β-phase Si3N4 (10-10) surface functionalized with NH2 at 4.5 groups/nm² and NH at 4.5 groups/nm², etch step (*N)SiF3 + H2O(g) → *NH + SiF3(OH)(g) (H2O breaking the last Si-N back bond; once the site has reacted with 2 HF; the site also has a dative bond to *NH2), periodic slab with a lateral area of 1.32 nm² by transition-state theory on HSE06-D3(BJ)//r2SCAN+rVV10 with a ωB97M-V cluster correction (remark: r2SCAN+rVV10 missed its lab check on barriers; a higher saddle may lie on the way) => log10 of the reaction rate per free site in s⁻¹ from the gas phase at 1 Torr and 25 °C -3.3, log10 of the reaction rate per free site in s⁻¹ from the gas phase at 1 Torr and 250 °C -1.2, log10 of the reaction rate per free site in s⁻¹ from the gas phase at 1 Torr and 600 °C -0.1, log10 of the rate constant in s⁻¹ for passage from the adsorbed state through the TS at 25 °C -2.6, log10 of the rate constant in s⁻¹ for passage from the adsorbed state through the TS at 250 °C 3.5, log10 of the rate constant in s⁻¹ for passage from the adsorbed state through the TS at 600 °C 6.7
hydrogen-terminated silicon (110) with one Si-H bond per top-layer atom, etch step (*Si)SiF3 + HCl(g) → *SiH + SiClF3(g) (HCl breaking the last Si-Si back bond; once the site has reacted with 2 HF), periodic slab with a lateral area of 1.25 nm² by transition-state theory on RPBE//r2SCAN+rVV10 (remark: r2SCAN+rVV10 missed its lab check on barriers; a lower path may exist) => log10 of the reaction rate per free site in s⁻¹ from the gas phase at 1 Torr and 25 °C -48.7, log10 of the reaction rate per free site in s⁻¹ from the gas phase at 1 Torr and 250 °C -26.7, log10 of the reaction rate per free site in s⁻¹ from the gas phase at 1 Torr and 600 °C -14.8
α-AlF3(01-12) at its fivefold site, ligand transfer F* + SiBr4 → Br* + SiFBr3, which hands Br to a top Al atom (originally bonded to 5 F), 1.92 nm² cell by transition-state theory on rev-vdW-DF2//r2SCAN+rVV10 (remark: r2SCAN+rVV10 missed its lab check on barriers; the products lie above the transition state) => log10 of the reaction rate per free site (s⁻¹) from the gas at 1 Torr and 150 °C 1.2, log10 of the reaction rate per free site (s⁻¹) from the gas at 1 Torr and 250 °C 0.9, log10 of the reaction rate per free site (s⁻¹) from the gas at 1 Torr and 350 °C 0.8, lg(k/s⁻¹) at 150 °C, reactant already adsorbed 9.4, lg(k/s⁻¹) at 250 °C, reactant already adsorbed 10.0, lg(k/s⁻¹) at 350 °C, reactant already adsorbed 10.4
low-cristobalite SiO2(101) carrying 4.9 single silanol (≡Si–OH) sites per nm², etch step (*O)3Si(NH2) + HCl(g) → (*O)2SiCl(NH2) + *OH (HCl breaking the Si-O back bond), periodic slab with a lateral area of 1.63 nm² by transition-state theory on HSE06-D3(BJ)//r2SCAN+rVV10 with a ωB97M-V cluster correction (remark: r2SCAN+rVV10 missed its lab check on barriers; a higher saddle may lie on the way) => log10 of the reaction rate per free site in s⁻¹ from the gas phase at 1 Torr and 25 °C -19.2, log10 of the reaction rate per free site in s⁻¹ from the gas phase at 1 Torr and 250 °C -10.1, log10 of the reaction rate per free site in s⁻¹ from the gas phase at 1 Torr and 600 °C -5.2
Ge(110):Cl, reaction AsH3(g) + Cl* → AsH2* + HCl(g) (exchange with a surface group; the two bonds swap partners) at a surface Ge atom, 1.36 nm² slab cell by transition-state theory on rev-vdW-DF2//r2SCAN+rVV10 (remark: not checked against measurements; includes the strain of a crowded layer) => log10 of the reaction rate per free site in s⁻¹ from the gas at 1 Torr and 300 °C -13.3, log10 of the reaction rate per free site in s⁻¹ from the gas at 1 Torr and 400 °C -11.0, log10 of the reaction rate per free site in s⁻¹ from the gas at 1 Torr and 500 °C -9.3, common logarithm of the rate constant in s⁻¹ for the adsorbed reactant to cross the barrier at 300 °C -6.1, common logarithm of the rate constant in s⁻¹ for the adsorbed reactant to cross the barrier at 400 °C -3.6, common logarithm of the rate constant in s⁻¹ for the adsorbed reactant to cross the barrier at 500 °C -1.8
H/Si0.5Ge0.5(100)-(2×1) with 1 H on every dimer atom, reaction Si-H* + AlCl3 → Si-AlCl2* + HCl (ligand exchange on a hydrogen-ended surface), 1.22 nm² slab cell by transition-state theory on HSE06-D3(BJ)//r2SCAN+rVV10 (remark: not checked against measurements; one random arrangement of the alloy; the products lie above the transition state) => log10 of the reaction rate per free site in s⁻¹ from the gas at 1 Torr and 200 °C -3.0, log10 of the reaction rate per free site in s⁻¹ from the gas at 1 Torr and 300 °C -2.1, log10 of the reaction rate per free site in s⁻¹ from the gas at 1 Torr and 400 °C -1.4, common logarithm of the rate constant in s⁻¹ for the adsorbed reactant to cross the barrier at 100 °C -5.2, common logarithm of the rate constant in s⁻¹ for the adsorbed reactant to cross the barrier at 200 °C -1.3, common logarithm of the rate constant in s⁻¹ for the adsorbed reactant to cross the barrier at 300 °C 1.2
amorphous HfO2 with 6.7 OH per nm², reaction O-AlMeCl* + H2O → O-AlCl(OH)* + CH4 (co-reactant's ligand exchange; following O-H* + AlMe2Cl → O-AlMeCl* + CH4; the grafted Al is bonded to one O and one OH of the surface), 1.19 nm² cell by transition-state theory on RPBE//r2SCAN+rVV10 (remark: r2SCAN+rVV10 missed its lab check on barriers; one patch of a glass that a learned potential made; the barrier may be largely the molecule's release from another site) => log10 of the reaction rate per free site (s⁻¹) from the gas phase at 1 Torr and 100 °C -11.4, log10 of the reaction rate per free site (s⁻¹) from the gas phase at 1 Torr and 200 °C -8.7, log10 of the reaction rate per free site (s⁻¹) from the gas phase at 1 Torr and 300 °C -6.9, log10 of the reaction rate per free site (s⁻¹) from the gas phase at 1 Torr and 400 °C -5.7
pristine GaAs(110) surface, reaction MeOH → OMe* + H* (dissociative adsorption), 1.35 nm² slab cell by transition-state theory on RPBE//r2SCAN+rVV10 (remark: r2SCAN+rVV10 missed its lab check on barriers) => log10 of the reaction rate per free site in s⁻¹ from the gas at 1 Torr and 100 °C -11.5, log10 of the reaction rate per free site in s⁻¹ from the gas at 1 Torr and 200 °C -8.8, log10 of the reaction rate per free site in s⁻¹ from the gas at 1 Torr and 300 °C -6.9, log10 of the reaction rate per free site in s⁻¹ from the gas at 1 Torr and 400 °C -5.6, common logarithm of the rate constant in s⁻¹ for the adsorbed reactant to cross the barrier at 100 °C -3.5, common logarithm of the rate constant in s⁻¹ for the adsorbed reactant to cross the barrier at 200 °C -0.1
H-covered diamond(001)-2×1, reaction SiH3(g) + H* → SiH4(g) (abstraction by a radical) at a surface C atom, 1.01 nm² cell by transition-state theory on r2SCAN+rVV10 (remark: this method missed its lab check on barriers) => log10 of the reaction rate per free site in s⁻¹ from the gas at 1 Torr and 700 °C 1.5, log10 of the reaction rate per free site in s⁻¹ from the gas at 1 Torr and 900 °C 2.1, log10 of the reaction rate per free site in s⁻¹ from the gas at 1 Torr and 1100 °C 2.5